DFT results

We ran PBEsol on the band of the wag of SbH2 bonded to Si (one mode per cell) at the reacting site after the step SbH3(g) → SbH2* + H* (at the two atoms of one dimer (bare Si and bare Si)) on clean Si(001)-(2×1) surface (2.4 nm² cell) (remark: not checked against measurements; the product may have lower forms) and found that its infrared intensity I⊥ (per cell, field perpendicular to the surface plane) is 6.1 km/mol.
We ran rev-vdW-DF2 on the band of the O-H stretch of OH bonded to Si (3 modes per cell) at the reacting site before the step O-H* + SiMe3Cl → O-SiMe2Cl* + CH4 on alpha-cristobalite SiO2 (101) surface carrying 4.9 × 10¹⁴ single silanols/cm² (1.6 nm² cell) (remark: not checked against measurements) and found that its infrared intensity I⊥ (per cell, field perpendicular to the surface plane) is 8.3 km/mol.